Simulation summary

When AlMoHf₆(100) surface (I4/mmm) (9.0 Å film) is calculated with HSEsol, the vacuum work function is 4.1 eV.
When Au₄BaAs₂(100) surface (C2/m) (4.0 Å film) is calculated with r²SCAN, the vacuum work function is 3.9 eV.
When the (010) surface of ZrTaC2 (C2/m) (4.8 Å film) is calculated with GGA-PBEsol, the vacuum work function is 3.8 eV.
We ran HSE12 on a (100) film of Ir2CoNi (about 7 Å thick) (remark: doubtful) and found that its vacuum work function is 4.8 eV.
When CuSrGe(112̄0) surface (P6₃/mmc) (8.3 Å film) is calculated with DFT-LDA, the vacuum work function is 3.3 eV.
We ran HSE03+SOC on Cr₂WTa(110) surface (Fm3̄m) (6.4 Å film) and found that its vacuum work function is 4.9 eV.
When Pt₃Co₂(110) surface (I4/mmm) (7.6 Å film) is calculated with mBEEF, the vacuum work function is 5.3 eV.
We ran N12 on the (10-10) surface of Y2Ni3Cu (P63/mmc) (13.2 Å film) and found that its vacuum work function is 2.7 eV.